First-principles data

near-interfacial V_O center in the SiO2 (amorphous)/β-Ga2O3(-201) stack, 5.1 Å into the amorphous SiO2 from interface 1, total charge 0, reaction: Si-Si + H2 → Si-H + H-Si
functional: r2SCAN+rVV10
remark: one path at one site in one model; the reactants have a lower arrangement; not checked against measurements
energy of the reaction-path starting point relative to the neutral site and H2 at infinite separation: 0.37 eV

near-interface V_O, amorphous HfO2 on 1L WSe2, 6.3 Å into the amorphous HfO2 from interface 1, total charge 0, reaction: among the atoms of the O vacancy + H2, a step that breaks Hf-O, Hf-O, Hf-O and Hf-H and forms Hf-H and Hf-O
functional: r2SCAN+rVV10
remark: one path at one site in one model; the start was held apart, and is no minimum; the H2 is bound to the site; the start differs between HSE06 and r2SCAN; not checked against measurements
energy of the reaction-path starting point relative to the neutral site and H2 at infinite separation: 0.23 eV

an O vacancy near the interface of amorphous ZrO2 on amorphous Al2O3, 5.4 Å into the amorphous ZrO2 from interface 1, total charge 0, reaction: the O vacancy + H2 → 2 H on its cations
functional: RPBE
remark: one path at one site in one model; the start was held apart, and is no minimum; the H2 is bound to the site; not checked against measurements
energy of the reaction-path starting point relative to the neutral site and H2 at infinite separation: 0.42 eV

V_O near the a-Hf0.5Zr0.5O2/a-SiO2 interface, 1.9 Å into the amorphous SiO2 from interface 1, total charge 0, reaction: Si-Si + H2 → Si-H + H-Si
functional: RPBE
remark: one path at one site in one model; may include a change elsewhere in the stack; not checked against measurements
energy of the reaction-path starting point relative to the neutral site and H2 at infinite separation: 0.34 eV
energy of the transition state with respect to the neutral site plus free H2: 2.93 eV
final-state energy relative to the isolated neutral site and gas-phase H2: 1.13 eV

O vacancy in the near-interface region of SiO2 on polar-face 4H-SiC, 1.2 Å into the amorphous SiO2 from interface 2, the C face, (000-1), of 4H-SiC against SiO2, total charge 0, reaction: among the atoms of Si-Si + H2, a step that breaks H-H and forms Si-H and Si-H
functional: r2SCAN+rVV10
remark: one path at one site in one model; not checked against measurements
energy of the reaction-path starting point relative to the neutral site and H2 at infinite separation: -0.12 eV
final-state energy relative to the isolated neutral site and gas-phase H2: -2.10 eV

V_O close to an interface of Si(001)/SiO2/La-doped HfO2, 1.8 Å into the amorphous HfO2 from interface 2, the first interface of SiO2 with HfO2, total charge 0, reaction: among the atoms of the O vacancy + H2, a step that breaks La-H, Hf-H and Hf-H and forms La-H, Hf-H and Hf-H
functional: r2SCAN
remark: one path at one site in one model; not checked against measurements
energy of the reaction-path starting point relative to the neutral site and H2 at infinite separation: -1.51 eV
final-state energy relative to the isolated neutral site and gas-phase H2: -1.51 eV

O-vacancy defect near the interface between SiO2 and Si(110), 2.6 Å into the amorphous SiO2 from interface 1, total charge 0, reaction: Si-Si + H2 → Si-H + H-Si
functional: RPBE
remark: one path at one site in one model; may include a change elsewhere in the stack; not checked against measurements
energy of the reaction-path starting point relative to the neutral site and H2 at infinite separation: 0.32 eV
energy of the transition state with respect to the neutral site plus free H2: 2.52 eV
final-state energy relative to the isolated neutral site and gas-phase H2: -0.06 eV